First-principles data

| formula | symmetry | case | theory | remark | ΔEf [eV] |
|---|---|---|---|---|---|
| Sn4Si4C5Ge3 | P1 | neutral point defect V_Si (site 1 of 4), 32-atom simulation cell, with respect to the elemental phases | DFT (LDA) | doubtful: it includes the strain energy of another functional's geometry | -0.5 |